Simulation summary

Rh(acac)(CO)2 adsorbed on Rh(211) precovered with 1.7 acac per nm², 1.78 nm² cell, acac: acetylacetonate by r2SCAN+rVV10//rev-vdW-DF2 (remark: the same calculation in rev-vdW-DF2 missed its lab check on clean surfaces; an adsorbed state may be short-lived; the slab's lower magnetic state isn't used; it binds differently on the clean surface) -> ΔΔE_ads vs. clean surface (positive = weaker binding) 1.15 eV
SiH$_4$* on Ni/Si-terminated NiSi(111) with 1.9 EtCp/nm², supercell area of 1.54 nm² by RPBE//rev-vdW-DF2 (remark: the same calculation in rev-vdW-DF2 missed its lab check on clean surfaces; an adsorbed state may be short-lived; the clean surface's cell may differ in width) -> ΔΔE_ads vs. clean surface (positive = weaker binding) -0.01 eV
MoCl4 adsorbed on Mo(321) precovered with 7.2 CO per nm², 1.11 nm² cell by optB88-vdW//rev-vdW-DF2 (remark: the same calculation in rev-vdW-DF2 missed its lab check on clean surfaces; the layer rearranges into a higher form than its reference, and a lower one may exist; an adsorbed state may be short-lived; it may split as it lands) -> ΔΔE_ads vs. clean surface (positive = weaker binding) 2.09 eV
(CH$_3$)$_3$CNH$_2$ on MeCp-covered Ir(111) (MeCp coverage 1.9 nm⁻²), supercell area of 1.61 nm² by rev-vdW-DF2 (remark: this method missed its lab check on clean surfaces; the clean surface's cell may differ in width) -> ΔΔE_ads vs. clean surface (positive = weaker binding) 0.28 eV
OOH on Ru(0001) + 3.1 Me-amd/nm² precoverage, 1.59 nm² cell, Me-amd: N,N'-dimethylacetamidinate by optB88-vdW//rev-vdW-DF2 (remark: the same calculation in rev-vdW-DF2 missed its lab check on clean surfaces; an adsorbed state may be short-lived; a bond is so stretched that an adsorbate may be little more than its pieces; includes a transfer of charge that depends on the cell, and is probably overstated; the clean surface was searched harder than the layer; the clean surface's cell may differ in width) -> ΔΔE_ads vs. clean surface (positive = weaker binding) 0.24 eV
SiHCl3 adsorbed on Co/Si-terminated CoSi(100) precovered with 13.7 Si per nm², 1.17 nm² cell by optB88-vdW//rev-vdW-DF2 (remark: the same calculation in rev-vdW-DF2 missed its lab check on clean surfaces; a pose with a barely broken bond is lower; an adsorbed state may be short-lived; it may split as it lands; it binds differently on the clean surface) -> ΔΔE_ads vs. clean surface (positive = weaker binding) 0.64 eV
SiH3SiH2 adsorbed on Si-terminated Mo3Si(110) precovered with 3.7 PF3 per nm², 1.35 nm² cell by rev-vdW-DF2 (remark: this method missed its lab check on clean surfaces; the layer rearranges into a higher form than its reference, and a lower one may exist; an adsorbate has partly split) -> ΔΔE_ads vs. clean surface (positive = weaker binding) 0.73 eV
SiH$_3$CH$_3$ on nickel-terminated δ-Ni$_2$Si(100) (axes b < a < c) with a pre-existing CH$_2$CHCH$_2$ coverage of 2.9 per nm², supercell area of 1.05 nm² by r2SCAN+rVV10//rev-vdW-DF2 (remark: the same calculation in rev-vdW-DF2 missed its lab check on clean surfaces; the layer rearranges into a higher form than its reference, and a lower one may exist; it may split as it lands) -> ΔΔE_ads vs. clean surface (positive = weaker binding) 0.59 eV